First-principles data

| Formula | System | Functional | Remark | Result |
|---|---|---|---|---|
| a Si dangling bond (backed by three O) near the interface of SiO2 on the polar faces of 4H-SiC | 4.6 Å into the amorphous SiO2 from interface 1, the Si face, (0001), of 4H-SiC against SiO2, total charge 0, reaction: Si• + HF → Si-F + H | r2SCAN meta-GGA | one path at one site in one model; the released atom ends up bonded, not free; an end point may not be fully relaxed; more than one step, with one saddle converged; the reactants have a lower arrangement; not checked against measurements | forward energy barrier 0.82 eV |
| SiO2 on Si(110) | Si dangling bond (backed by three Si, a centre of the Pb family) near the interface, 0.7 Å into the Si from interface 2, total charge 0, reaction: Si• + H2 → Si-H + H | RPBE | one path at one site in one model; the released atom ends up bonded, not free; the same calculation in HSE06 missed its lab check | forward energy barrier 0.90 eV; reverse reaction barrier 0.69 eV; energy change of the reaction (products minus reactants) 0.20 eV |